DFT results

## Y3NiRu (space group Pmmn)
r2SCAN meta-GGA results
mean Bader basin volume (Y): 18.3 Å³
mean Bader basin volume (Ni): 26.8 Å³
mean Bader basin volume (Ru): 32.3 Å³

## C3H3O2N4I (space group P-1)
r²SCAN+rVV10 results
mean Bader basin volume (C): 8.9 Å³
mean Bader basin volume (H): 6.2 Å³
mean Bader basin volume (O): 16.6 Å³
mean Bader basin volume (N): 10.7 Å³
mean Bader basin volume (I): 40.0 Å³

## Ca2Ni3RhSb4 (space group P-4m2)
r2SCAN meta-GGA results
mean Bader basin volume (Ca): 14.2 Å³
mean Bader basin volume (Ni): 16.2 Å³
mean Bader basin volume (Rh): 21.6 Å³
mean Bader basin volume (Sb): 25.6 Å³

## C6H4Br2O (space group P21/c)
r²SCAN+rVV10 results
mean Bader basin volume (C): 10.3 Å³
mean Bader basin volume (H): 5.2 Å³
mean Bader basin volume (O): 15.0 Å³
mean Bader basin volume (Br): 34.8 Å³

## La2PS (space group P4/mmm)
r²SCAN+rVV10 results
mean Bader basin volume (La): 22.4 Å³
mean Bader basin volume (P): 32.0 Å³
mean Bader basin volume (S): 28.8 Å³

## Pb2UO5 (space group C2/c)
r2SCAN meta-GGA results
mean Bader basin volume (Pb): 22.5 Å³
mean Bader basin volume (U): 14.4 Å³
mean Bader basin volume (O): 14.9 Å³

## Au2MnIn (space group Fm-3m)
r2SCAN meta-GGA results
mean Bader basin volume (Au): 22.0 Å³
mean Bader basin volume (Mn): 12.0 Å³
mean Bader basin volume (In): 16.0 Å³

## ScPtAs (space group F-43m)
r2SCAN meta-GGA results
mean Bader basin volume (Sc): 10.8 Å³
mean Bader basin volume (Pt): 24.3 Å³
mean Bader basin volume (As): 22.5 Å³

## Co3Pd (space group I4/mmm)
r2SCAN meta-GGA results
mean Bader basin volume (Co): 11.0 Å³
mean Bader basin volume (Pd): 15.2 Å³

## CuInO3 (space group R3m)
r2SCAN meta-GGA results
mean Bader basin volume (Cu): 9.1 Å³
mean Bader basin volume (In): 11.6 Å³
mean Bader basin volume (O): 11.9 Å³

## Mg2In5Ga2 (space group P-1)
r2SCAN meta-GGA results
mean Bader basin volume (Mg): 8.2 Å³
mean Bader basin volume (In): 28.8 Å³
mean Bader basin volume (Ga): 26.6 Å³

## Y5Rh5Ga (space group Cmcm)
r2SCAN meta-GGA results
mean Bader basin volume (Y): 15.9 Å³
mean Bader basin volume (Rh): 26.3 Å³
mean Bader basin volume (Ga): 17.5 Å³

## Tl3In3SnBr8 (space group R-3m)
r²SCAN+rVV10 results
mean Bader basin volume (Tl): 33.0 Å³
mean Bader basin volume (In): 31.8 Å³
mean Bader basin volume (Sn): 23.9 Å³
mean Bader basin volume (Br): 39.2 Å³

## Sr3PtGa10O20 (space group C2/m)
r2SCAN meta-GGA results
mean Bader basin volume (Sr): 18.2 Å³
mean Bader basin volume (Pt): 12.4 Å³
mean Bader basin volume (Ga): 8.4 Å³
mean Bader basin volume (O): 14.5 Å³

## KBC9N3F5 (space group P21/c)
r2SCAN meta-GGA results
mean Bader basin volume (K): 21.0 Å³
mean Bader basin volume (B): 2.1 Å³
mean Bader basin volume (C): 9.8 Å³
mean Bader basin volume (N): 23.7 Å³
mean Bader basin volume (F): 15.8 Å³

## K2CaCoF6 (space group P2/m)
r²SCAN+U results
mean Bader basin volume (K): 19.8 Å³
mean Bader basin volume (Ca): 10.8 Å³
mean Bader basin volume (Co): 9.2 Å³
mean Bader basin volume (F): 15.5 Å³

## Sc6SbSe5 (space group C2/m)
r2SCAN meta-GGA results
mean Bader basin volume (Sc): 11.7 Å³
mean Bader basin volume (Sb): 35.8 Å³
mean Bader basin volume (Se): 29.7 Å³

## La3IrAu (space group P-1)
r2SCAN meta-GGA results
mean Bader basin volume (La): 25.9 Å³
mean Bader basin volume (Ir): 32.8 Å³
mean Bader basin volume (Au): 36.8 Å³

## LiAg3Pt2O6 (space group C2/m)
r2SCAN meta-GGA results
mean Bader basin volume (Li): 2.8 Å³
mean Bader basin volume (Ag): 18.7 Å³
mean Bader basin volume (Pt): 12.4 Å³
mean Bader basin volume (O): 11.2 Å³

## ZrNbC2 (space group R-3m)
r2SCAN meta-GGA results
mean Bader basin volume (Zr): 11.2 Å³
mean Bader basin volume (Nb): 11.2 Å³
mean Bader basin volume (C): 13.0 Å³

## Hf2Rh3Ir3 (space group Pmmm)
r2SCAN meta-GGA results
mean Bader basin volume (Hf): 11.2 Å³
mean Bader basin volume (Rh): 15.4 Å³
mean Bader basin volume (Ir): 17.5 Å³

## TiCrFeGa (space group F-43m)
r2SCAN meta-GGA results
mean Bader basin volume (Ti): 10.1 Å³
mean Bader basin volume (Cr): 12.8 Å³
mean Bader basin volume (Fe): 14.9 Å³
mean Bader basin volume (Ga): 14.9 Å³

## SmScSi (space group I4/mmm)
r2SCAN meta-GGA results
mean Bader basin volume (Sm): 22.2 Å³
mean Bader basin volume (Sc): 14.7 Å³
mean Bader basin volume (Si): 33.6 Å³

## SnGeSe2 (space group P21/m)
r²SCAN+rVV10 results
mean Bader basin volume (Sn): 23.3 Å³
mean Bader basin volume (Ge): 18.9 Å³
mean Bader basin volume (Se): 28.4 Å³

## RhSeF (space group P3m1)
r²SCAN+rVV10 results
mean Bader basin volume (Rh): 15.2 Å³
mean Bader basin volume (Se): 20.7 Å³
mean Bader basin volume (F): 12.4 Å³

## SrCoZn3 (space group Pm-3m)
r2SCAN meta-GGA results
mean Bader basin volume (Sr): 19.6 Å³
mean Bader basin volume (Co): 16.2 Å³
mean Bader basin volume (Zn): 21.2 Å³

## MnGe2F6 (space group C2/c)
r²SCAN+U+rVV10 results
mean Bader basin volume (Mn): 11.0 Å³
mean Bader basin volume (Ge): 20.6 Å³
mean Bader basin volume (F): 14.5 Å³

## Sr2MnSb2 (space group Pnma)
r²SCAN+rVV10 results
mean Bader basin volume (Sr): 21.3 Å³
mean Bader basin volume (Mn): 17.1 Å³
mean Bader basin volume (Sb): 49.8 Å³

## GaSn (space group Cmcm)
r2SCAN meta-GGA results
mean Bader basin volume (Ga): 19.4 Å³
mean Bader basin volume (Sn): 27.0 Å³

## Ni5Cu6 (space group C2/m)
r2SCAN meta-GGA results
mean Bader basin volume (Ni): 11.0 Å³
mean Bader basin volume (Cu): 10.9 Å³

## MnIn2TeO8 (space group Cmmm)
r²SCAN+U results
mean Bader basin volume (Mn): 7.3 Å³
mean Bader basin volume (In): 11.1 Å³
mean Bader basin volume (Te): 8.8 Å³
mean Bader basin volume (O): 12.8 Å³

## TiTaNb (space group Fmm2)
r2SCAN meta-GGA results
mean Bader basin volume (Ti): 13.4 Å³
mean Bader basin volume (Ta): 20.4 Å³
mean Bader basin volume (Nb): 19.5 Å³